Calculated properties

formula	symmetry	system	theory	remark	result
hydroxylated m-HfO2(-111) termination (per nm²: 2.3 terminal OH, 2.3 μ-OH, 2.3 H2O)	-	C atom (in C9H17N2Zr; bonded to 3 H and N; one of 4 alike) of the adsorbed product of the step O-H* + ZrCp(NMe2)3 → O-Zr(C5H5)(NMe2)2* + HNMe2, surface coverage 0.76 nm⁻²	r2SCAN ΔSCF on r2SCAN+rVV10 geometries	not checked against measurements; the product may have lower forms	XPS chemical shift of C 1s relative to carbon bonded to 3 H and N in gaseous cyclopentadienyl tris(dimethylamino)zirconium -0.77 eV; initial-state part of the C 1s shift (relative to C bonded to 3 H and N in gaseous ZrCp(NMe2)3) 0.17 eV; ΔBE_fs of C 1s referenced to C bonded to 3 H and N in gaseous ZrCp(NMe2)3 -0.94 eV
short-circuited Rh(111)/Hf0.5Zr0.5O2(111)/Rh(111) capacitor with the film in the ferroelectric Pca2_1 phase	-	6 cation planes thick, ordered alloy, fcc Rh strained to fit the film, abrupt single-domain model, polarization counted from cubic fluorite, polarized from bottom to top, with one O vacancy just above cation plane 4 from the bottom (by its place in the cubic fluorite), on a site that is fourfold in the bulk, one per 45 Å², neutral cell	PBEsol on r2SCAN+rVV10 geometries	not checked against measurements	uncorrected vacancy formation energy referenced to O2 at 0 K 5.93 eV
amorphous Ni50Ta50 with one added Y atom	-	inserted into the largest voids, then relaxed, average over sites	PBEsol on r2SCAN geometries	not checked against measurements; a learned potential made the glass; other atoms move most in some hops	solution energy at the saddle point of the lowest-barrier hop, relative to bulk Y 3.44 eV
hexagonal gallium nitride	-	(Sc_Ga + Vac_Ga) complex, charge -2, spin 1/2, about C1 symmetry, nucleus: Ga with 4 N at 1.92 to 1.96 Å, 1.92 Å from the atom with the most spin, the lower in isotropic coupling's size of 2 such	r2SCAN on HSE06 geometries	the isotropic part lacks core polarization; in a test radical the isotropic part was over 25% off the all-electron value	Fermi contact term for ⁶⁹Ga -102 MHz; ⁶⁹Ga anisotropic hyperfine parameter b (A∥ = a + 2b) 1.11 MHz
amorphous Ni55W45 with one added Au atom	-	inserted into the largest voids, then relaxed, average over sites	RPBE on r2SCAN geometries	the same calculation in r2SCAN missed its lab check; a learned potential made the glass; other atoms move most in some hops; single hops understate the barrier to diffusion	minimum migration energy for one hop 1.96 eV
pre-reactive complex for the protonolysis reaction Hf(NH2)3Cl + NH3 → Hf(NH2)4 + HCl in the gas phase	-	S = 0	ωB97X-D3(BJ)	-	length of the Hf–Cl bond that is cleaved in the reaction 2.43 angstrom; MBO of the Hf–Cl bond that breaks in the reaction 0.91; length of the H–N bond that is cleaved in the reaction 1.02 angstrom; MBO of the H–N bond that breaks in the reaction 0.97; hafnium–nitrogen distance for the bond that the reaction forms 2.46 angstrom; Hf-N MBO (bond formed on reaction) 0.29
(10-10)-oriented AlN whose outermost Al atoms each carry one OH and whose outermost N atoms each carry one H	-	Al atom (bonded to 3 Cl, and to O of the surface) of intact adsorbed AlCl3, surface coverage 1.08 nm⁻²	r2SCAN+rVV10	the surface is metastable, as it has a lower form; a bond of the surface opens	shortest Al–Cl bond length 2.15 angstrom; Al-Cl bond length (max) 2.18 angstrom; Al–O bond length to the surface 1.70 angstrom; vertical position with respect to the top non-H surface atom prior to adsorption 1.6 angstrom
short-circuited Cr(110)/Hf0.5Zr0.5O2(001)/Cr(110) capacitor with a polar Pca2_1 film	-	MFM stack with abrupt interfaces, single-domain ordered-alloy FE of 8 cation layers, BCC chromium strained to the FE lattice, P counted from nonpolar cubic fluorite	r2SCAN+rVV10	not checked against measurements	principal strain ε_min of the electrode constrained to the film lattice (negative if compressive) -5.4 %; maximum in-plane principal strain applied to the electrode to match the film (positive for tension) -0.7 %
otherwise H-terminated Si(110)	-	band of the Si-Si stretch of SiH3 bonded to Si (mixed with the Si-Si stretch of SiH2 bonded to two Si; motion of the slab's own bonds; one mode per cell) at the reacting site before the step Si2H5* → SiH* + SiH4(g) (at two bonded surface atoms (Si-Si2H5 and Si-H)), 1.3 nm² surface cell	GGA-PBEsol	not checked against measurements; less sure, as it couples to atoms that were held; rough, from few k-points	sum of the two in-plane components of the infrared intensity per cell 7.0 km/mol
reaction SiH3CH3* → CH3* + SiH3* on Si-terminated CoSi2(111) precovered with 1.3 iPr-amd per nm²	-	1.49 nm² cell, iPr-amd: N,N'-diisopropylacetamidinate	harmonic transition-state theory on rev-vdW-DF2	this method missed its lab check on clean surfaces' barriers	log10(kf/s⁻¹) at 200 °C -8.1; log10(kf/s⁻¹) at 300 °C -4.9; log10(kf/s⁻¹) at 400 °C -2.6; log10(k_rev/s⁻¹) at 300 °C, per site at unit coverages -7.2; log10 of the reactive sticking probability at 300 °C, assuming no blocking by the layer -17.4
NbCl5 adsorbed on Si-terminated NbSi2(10-12) precovered with 5.2 I per nm²	-	1.53 nm² cell	optB88-vdW//rev-vdW-DF2	the same calculation in rev-vdW-DF2 missed its lab check on clean surfaces	adsorption energy, with more negative values meaning stronger binding -0.96 eV
(110) surface of MgF2	-	reaction Mg* + 2 F* + H(Me2amd)(g) → Mg vacancy + MgF(Me2amd)(g) + HF(g) (Me2amd = N,N'-dimethylacetamidinate) at a top Mg atom (originally bonded to 5 F), 1.58 nm² supercell	HSE06-D3(BJ)//r2SCAN+rVV10	r2SCAN+rVV10 missed its lab check on which materials etch	overall reaction energy per atom removed 5.82 eV
Ag/Ru(0001) (single adatom, B step, triangular microfacet)	-	-	r2SCAN+rVV10	this method missed its lab check on barriers; the slab's magnetism may be an artefact	migration barrier on the upper terrace, by hopping 0.077 eV; activation energy for adatom hopping along the foot of the step 0.392 eV; energy barrier for an adatom at the upper step edge to hop down to the lower terrace 0.565 eV; ES barrier for descent by hopping, E_saddle(step) − E_saddle(terrace) 0.561 eV
hafnium nitride	Fm-3m	Cl at a vacancy trap on the N sublattice, Cl adjacent to 6 Hf and 12 N	r²SCAN	-	minimum Cl-Hf distance 2.48 angstrom; minimum Cl-N distance 3.19 angstrom; Cl offset from the closest perfect-lattice N position (a vacancy) 0.00 angstrom
SiO2 on (001) silicon	-	O atom (bonded to 1 Si at 1.60 Å and 1 Al at 1.67 Å with an angle of 140°; bonded to the added Al; 3.7 Å into the amorphous SiO2 from the interface) at a Si dangling bond (backed by three O) with Al in place of the Si (charge 0; 3.2 Å into the amorphous SiO2 from the interface) in a stack	HSE06 ΔSCF	atoms' shifts narrowly missed their lab check; one small model of the interface	O 1s binding energy shift relative to the average inside the defect-free amorphous SiO2 -0.51 eV
titanium disilicide	Cmcm	vacancy-assisted Mo migration, on the Ti site, paired with a V_Ti, axes a < c < b	PBEsol on r2SCAN geometries	not checked against measurements	Eb(solute–vacancy), with Eb > 0 for attraction 0.26 eV
GaSb(110) surface without adsorbates	-	recoil ejection of Sb from the surface, Sb recoil perpendicular to and away from the surface, outermost site, 3 Sb–Ga surface bonds, cell area 1.58 nm², 0 K	r2SCAN molecular dynamics	not checked against measurements; from the kinematics of one elastic head-on hit from behind, so not a sputtering threshold	E_min for He ions to deliver the threshold recoil 62.6 eV; E_min for Ne ions to deliver the threshold recoil 15.8 eV; E_min for Ar ions to deliver the threshold recoil 10.4 eV; E_min for Kr ions to deliver the threshold recoil 7.98 eV; E_min for Xe ions to deliver the threshold recoil 7.72 eV; threshold electron energy for knock-on ejection 325 keV
Ge-substituted perovskite SrZrO3 (1 Ge on Zr sites per 8 formula units)	-	SG P-1, σij = 0, pseudocubic a ≤ b ≤ c	DFT-LDA	the same calculation in r2SCAN+rVV10 missed its lab check	frequency of the soft mode polarized along a 79 1/cm; soft-mode frequency ωs in the b direction 83 1/cm; soft TO mode frequency for E ∥ c 235 1/cm; fraction of the a-axis ionic permittivity due to the soft mode 0.18; soft-mode fraction of the ionic dielectric tensor component ε_ion,bb 0.11; c-axis soft-mode contribution normalized to the c-axis ionic dielectric constant 0.10
pentatitanium trisilicide	P6_3/mcm	In solute, chemical potentials bounded by the elemental phases or spontaneous vacancy formation, competing compounds not considered	RPBE on r2SCAN geometries	the same calculation in r2SCAN missed its lab check; this route is in doubt	equilibrium activation energy for diffusion by the Ti vacancy mechanism, relative to its most stable site (Ti-rich limit) 6.47 eV; activation energy for Ti-vacancy-mediated diffusion at equilibrium under Si-rich conditions, referenced to the most stable site 3.69 eV
4H-SiC	P63mc	Be on C's site, 4H polytype, charge +2, on the C site with 4 Si at 1.89 Å, atom: Si with 3 C at 1.86 to 2.10 Å and 1 Be at 2.44 Å, 1.8 Å from the defect	PBEsol ΔSCF on r2SCAN geometries	such values missed their lab check; the frozen core may make Si's shifts 10 to 20% too large	ΔEB(Si 2p) relative to the same site in the perfect lattice 0.62 eV; Si 2p core-level binding energy shift relative to the average over Si sites in the perfect crystal 0.64 eV
Si–O bond cleavage in Si(OH)F2-OSi(OH)3 (SiO2 cluster model) by two HF molecules in aqueous solution	-	3 extra explicit H2O, [preassociated etchant] = 1 M, associative mechanism	B3LYP-D4/C-PCM	this method missed its lab check	free energy rise between the two structures that determine the ωB97M-V barrier (25 °C) 24.9 kJ/mol
Q³ α-cristobalite SiO2(101) surface (4.9 SiOH nm⁻²)	-	band of the C-C stretch of CH2 bonded to two C (mixed with the rock of CH2 bonded to two C; wag of CH2 bonded to two C; the highest in wavenumber of 4 such; one mode per cell) at the reacting site after the step O-H* + Ir(EtCp)(cod) → O-Ir(cod)* + EtCpH (cod = 1,5-cyclooctadiene), 1.6 nm² surface cell	r2SCAN+rVV10	such values missed their lab check in r2SCAN+rVV10; the product may have lower forms	harmonic frequency 1099 1/cm
SiCl4 adsorbed on Si-terminated tetragonal MoSi2(112) precovered with 8.1 CO per nm²	-	1.24 nm² cell	optB88-vdW//rev-vdW-DF2	the same calculation in rev-vdW-DF2 missed its lab check on clean surfaces; the surface itself rearranges; the layer rearranges into a lower form than its reference; an adsorbed state may be short-lived; the layer has a lower arrangement that the search missed; may include a further rebuilding of the surface	adsorption energy, with more negative values meaning stronger binding -0.66 eV; adsorption energy penalty vs. the clean surface (positive = weaker binding) -0.15 eV
wet-chemical oxidation of the Si-Si bond in the silicon model cluster Si(OH)3-Si(OH)3 by aqueous H2O2	-	explicit solvation by 3 extra waters, 1 molar etchant, oxidation in more than one elementary step	ωB97M-V/SMD//B3LYP-D4	this method missed its lab check	Eel(reactant complex) − Eel(separated reactants) -58.0 kJ/mol; electronic energy of the first transition structure (Si–O formation accompanied by H transfer) measured from the reactants at infinite separation -5.0 kJ/mol; ΔE_elec of the intermediate (adduct) vs. separated reactants -6.5 kJ/mol; electronic energy of the second transition state relative to the separated reactants (Si-O forms, Si-Si breaks, O-O breaks and 2 H transfers) 21.8 kJ/mol; electronic energy of the post-reaction complex with respect to the separated reactants -664.1 kJ/mol